DFT results

hybrid DFT (HSE06) predicts that LuSbS4 (space group C2/c) has a calculated band gap of 0.91 eV. DFT (PBEsol) gives Ga4Al2BAs7 (space group R3m) (in the Ga4Al2BP7 lattice) a calculated band gap of 0.22 eV. hybrid DFT (HSE06) gives TaNbFe (space group Imma) a calculated band gap of 0.00 eV. r2SCAN+rVV10 predicts that 3R-WS2 (space group R3m) has a calculated band gap of 1.16 eV. Experimentally, it has an optical gap of 2.07 eV (3R). HSEsol gives In6BiSbTe4 (space group C2/m) a calculated band gap of 0.00 eV. BEEF-vdW gives Ta2Nb2AsN3 (space group Pmm2) (-0.8% (001) biaxial strain) a calculated band gap of 0.00 eV. HSEsol gives La2Ni2GaAs (space group P-6m2) a calculated band gap of 0.00 eV. WC gives CaGaN (space group P4/mmm) a calculated band gap of 0.00 eV.